First-principles data

Q: What does r2SCAN+rVV10 give for the band of the antisymmetric deformation of CH3 bonded to C (6 modes per cell) at the reacting site after the step O-H* + Hf(OEt)4 → O-Hf(OEt)3* + EtOH on alpha-cristobalite SiO2 (101) surface carrying 4.9 × 10¹⁴ single silanols/cm² (slab model with a cell area of 1.6 nm²) (remark: not checked against measurements; the product may have lower forms)?
A: The IR intensity per cell with the field normal to the surface is 5.0 km/mol.